| Compound | Space group | Theory | Centre of the filled O p states [eV] |
|---|---|---|---|
| Nb4AcO6 | P4/mmm, No. 123 | DFT (r2SCAN) | -6.41 |